MgNi(10-10) surface (P63/mmc, #194), 4.3 Å slab by r²SCAN → near-Fermi-level density of states (DOS, window half-width ≈ 0.2 eV) 0.720 states/eV per atom
YCu2As2 (P-3m1), neutral Y vacancy, 30-atom cell by MVS → near-Fermi-level density of states (DOS, window half-width ≈ 0.4 eV) 0.529 states/eV per atom
GeNi (P4/nmm, #129) by HLE17 → near-Fermi-level density of states (DOS, window half-width ≈ 0.4 eV) 0.360 states/eV per atom
Gd3CuO6 (P-1) by HSE → net magnetization 2.10 μB per atom